First-principles data

ordered Sn0.5Ge0.25Si0.25 (#160) (uniaxially strained by -3% along [0001]) was studied in PBE (remark: doubtful), where its mean Fermi velocity equals 4.313 10⁵ m/s. rock-salt EuO (uniaxially strained by +1% along [111]) was studied in LAK, where its mean Fermi velocity equals 1.361 10⁵ m/s, its largest spin moment on one atom equals 6.475 μB, its energy relative to the unstrained cell equals 0.579 meV/atom and its uniaxial stress, positive in tension equals 1.361 GPa. In experiments on unstrained EuO (rock salt, Fm-3m), the ordered moment is 6.9 μB (for Eu). La3Sc (#44) was studied in BLYP, where its mean Fermi velocity equals 1.894 10⁵ m/s. Within PBE, SnGe (C2/m) (+1.5% biaxial strain in the (010) plane) (remark: doubtful) is found to have a mean Fermi velocity of 8.352 10⁵ m/s.